Simulation summary

Task: estimate the r2SCAN result for the interstitial-type Frank partial dislocation in BP (F-43m) (Burgers vector 1/3⟨111⟩, line along ⟨110⟩, fault plane (111), lowest core structure found, dipole array with cores 16 Å apart) (remark: not checked against measurements).
Answer: pre-logarithmic factor of the dislocation elastic energy 0.687 eV/Å and dislocation excess volume per unit length (average of B and P cores) 2.6 Å³/Å

Task: estimate the PBEsol result for the 1/2⟨110⟩ pure edge dislocation in Au (Fm-3m) (Burgers vector 1/2⟨110⟩, line along ⟨112⟩, glide plane (111), dipole array with cores 26 Å apart) (remark: not checked against measurements; the shear moduli aren't converged).
Answer: pre-logarithmic factor of the dislocation elastic energy 0.177 eV/Å

Q: What does r2SCAN give for the 30° Shockley partial dislocation in InP (F-43m) (Burgers vector 1/6⟨112⟩, line along ⟨110⟩, glide plane (111), core structure: glide set, unreconstructed, dipole array with cores 20 Å apart) (remark: not checked against measurements)?
A: The pre-logarithmic factor of the dislocation elastic energy is 0.104 eV/Å and the dislocation excess volume per unit length (average of In and P cores) is 1.3 Å³/Å.